DFT results

ωB97M-V//ωB97X-D3(BJ) predicts that the gas-phase ion-pair formation e⁻ + Ge(SMe)4 → Ge(SMe)3⁺ + SMe⁻ + e⁻ (remark: not checked against measurements) has a thermochemical threshold energy at 0 K of 7.57 eV.

ωB97M-V//ωB97X-D3(BJ) predicts that SiFClI⁺ formation from gas-phase SiFClI2 (e⁻ + SiFClI2 → SiFClI⁺ + I + 2e⁻) (remark: not checked against measurements) has a thermochemical threshold energy at 0 K of 10.82 eV.